Computed values

[HSE06] (11-20) AlAsC₂Mn₄ surface [P-6m2], 7.3 Å film: magnetic moment per atom = 1.41 μ_B/atom
[PBEsol] O₁₂Ru₂Y₅ [C2/m]: magnetic moment per atom = 0.26 μ_B/atom
[r2SCAN+rVV10] (010) F₄NiSr surface [Cmc2₁], 7.2 Å film (remark: not the ground state): magnetic moment per atom = 0.33 μ_B/atom
[LDA] Al₃MnNi₂ [P4/mmm]: magnetic moment per atom = 0.35 μ_B/atom
[PBEsol] (100) CrB-type BMn surface, 4.4 Å film: magnetic moment per atom = 1.04 μ_B/atom
[r2SCAN] Ti2Ag3 [P4/nmm], (110) surface, 9.4 Å film: magnetic moment per atom = 0.37 μ_B/atom
[HSE06] TiPd3Zn2 [P4/mmm]: magnetic moment per atom = 0.14 μ_B/atom
[WC] Pt3Ni [Pmmm], (110) surface, 8.8 Å film: magnetic moment per atom = 0.37 μ_B/atom
[r2SCAN] tetragonal GdNbO₄: magnetic moment per atom = 1.17 μ_B/atom
[PBEsol] (100) Al₃CoRu₂ surface [P4/nmm], 4.1 Å film: magnetic moment per atom = 0.28 μ_B/atom
[PBEsol] Ti3TaMn2, (101) film, about 11 Å thick (on the ordered crystal's own axes): magnetic moment per atom = 0.17 μ_B/atom
[r2SCAN] Au₄Cr₃Pt [Cmmm] (remark: not the ground state): magnetic moment per atom = 1.60 μ_B/atom
[BEEF-vdW] (110) Al₅CoIr₄ surface [P4/mmm], 8.4 Å film: magnetic moment per atom = 0.03 μ_B/atom
[PBEsol+SOC] MnCo4Ge6 [I-42m], (001) surface, 4.3 Å film: magnetic moment per atom = 0.32 μ_B/atom
[PBEsol] FePd₅, (010)-oriented slab, about 11 Å thick, with Pt for the outermost Pd: magnetic moment per atom = 0.82 μ_B/atom
[HSE06] (001) MnO₄Ti surface [P2/c], 4.9 Å film (remark: not the ground state): magnetic moment per atom = 0.50 μ_B/atom